Calculated properties

Formula  Space group  System  observed  Theory  Result
hexagonal SmNiIn  P6̄2m  -  -  r²SCAN  density 8.64 g/cm³; E_compound − E_competing phases 3 meV atom⁻¹; D(EF) 0.94 per eV per atom
tetragonal RbLi₂AsSe₄  I4̄2m  -  -  r²SCAN+rVV10  density 3.86 g/cm³; E_compound − E_competing phases 9 meV atom⁻¹; cohesive energy (E_coh) 3.13 eV/atom
tetragonal SrWO₄ (strontium tungstate)  P4/nbm  -  SrWO4 (scheelite, I41/a): density = 6.354 g/cm³  r²SCAN+rVV10  density 6.50 g/cm³; E_compound − E_competing phases 44 meV atom⁻¹; cohesive energy (E_coh) 6.50 eV/atom
tetragonal Li₈LaMg₄₈Sc₇O₆₄  I4/mmm  -  -  r²SCAN  density 3.68 g/cm³; E_compound − E_competing phases 42 meV atom⁻¹; cohesive energy (E_coh) 5.41 eV/atom
thiospinel ZnCo₂S₄  -  -  -  r²SCAN  density 4.70 g/cm³; E_compound − E_competing phases 6 meV atom⁻¹; cohesive energy (E_coh) 3.87 eV/atom
trigonal Cu₂MgTe₂  P3̄m1  non-spin-polarized  -  r²SCAN+rVV10  density 6.28 g/cm³; cohesive energy (E_coh) 3.37 eV/atom
K2NiF4-type barium orthostannate  -  -  Ba2SnO4 (I4/mmm): density = 6.4 g/cm³ (nanostructure, experimental, nanocrystalline powder, hydrostatic in toluene)  r²SCAN+rVV10  density 6.68 g/cm³; E_compound − E_competing phases -29 meV atom⁻¹; cohesive energy (E_coh) 5.46 eV/atom
triclinic Sr₇W₁₆SbO₄₈  P1  -  -  HSE06  density 7.40 g/cm³; E_compound − E_competing phases 104 meV atom⁻¹
Sr16SnV7O32  C2/m  -  -  HSEsol  density 5.45 g/cm³; E_compound − E_competing phases 7 meV atom⁻¹
rhombohedral Gd₁₅LuCu₁₆O₄₈  R3  -  -  HSE06  density 8.27 g/cm³; E_compound − E_competing phases 127 meV atom⁻¹
orthorhombic Cu₂SiTeS₂  Cmc2₁  -  -  r²SCAN  density 4.78 g/cm³; E_compound − E_competing phases 46 meV atom⁻¹; cohesive energy (E_coh) 3.81 eV/atom
Heusler LiAg2Sn  Fm-3m  -  -  r²SCAN  density 7.82 g/cm³; E_compound − E_competing phases 10 meV atom⁻¹; cohesive energy (E_coh) 2.84 eV/atom; D(EF) 0.23 per eV per atom
monoclinic CaEr₂Te₄  P2/m  -  CaEr2Te4 (rhombohedral): density = 6.22 g/cm³  r²SCAN+rVV10  density 6.25 g/cm³; E_compound − E_competing phases 13 meV atom⁻¹
tetragonal GdWSi  P4/nmm  -  -  r²SCAN  density 10.34 g/cm³; E_compound − E_competing phases 106 meV atom⁻¹; cohesive energy (E_coh) 6.02 eV/atom; D(EF) 0.45 per eV per atom
tetragonal CuInSnS₄  P4₁22  -  CuInSnS4 (cubic, Fd-3m): density = 4.906 g/cm³ (calculated from X-ray cell)  r²SCAN+rVV10  density 4.93 g/cm³; E_compound − E_competing phases -29 meV atom⁻¹; cohesive energy (E_coh) 3.82 eV/atom
monoclinic Ag₂PbSe₃  Cc  -  -  r²SCAN+rVV10  density 6.61 g/cm³; E_compound − E_competing phases 146 meV atom⁻¹; cohesive energy (E_coh) 3.07 eV/atom; D(EF) 0.02 per eV per atom
orthorhombic TiNb₄Mo₃  Pmmm  -  -  revTPSS  density 8.86 g/cm³; D(EF) 1.01 per eV per atom
tetragonal In₂GeSe  I4̄2d  -  -  r²SCAN+rVV10  density 5.42 g/cm³; E_compound − E_competing phases 13 meV atom⁻¹; cohesive energy (E_coh) 3.32 eV/atom
half-Heusler TiRhSb  -  -  -  r²SCAN  density 7.96 g/cm³; E_compound − E_competing phases -271 meV atom⁻¹; cohesive energy (E_coh) 5.16 eV/atom
NbMoO4  Cmmm  -  -  r²SCAN+U  density 5.85 g/cm³; E_compound − E_competing phases 15 meV atom⁻¹
orthorhombic Y₃Si₄  Cmcm  -  -  r²SCAN  density 4.37 g/cm³; E_compound − E_competing phases 43 meV atom⁻¹; cohesive energy (E_coh) 5.19 eV/atom; D(EF) 0.29 per eV per atom
monoclinic Pb₈In₁₅SbO₄₀  Cm  -  -  r²SCAN  density 7.12 g/cm³; E_compound − E_competing phases 66 meV atom⁻¹; cohesive energy (E_coh) 4.17 eV/atom; D(EF) 0.07 per eV per atom
orthorhombic K₂AgP  Cmcm  -  -  r²SCAN+rVV10  density 3.29 g/cm³; E_compound − E_competing phases -45 meV atom⁻¹; cohesive energy (E_coh) 2.58 eV/atom
orthorhombic LaFeO3  Pnma  -  density = 6.63 g/cm³ (orthorhombic)  r²SCAN  density 6.64 g/cm³; E_compound − E_competing phases -70 meV atom⁻¹; cohesive energy (E_coh) 6.21 eV/atom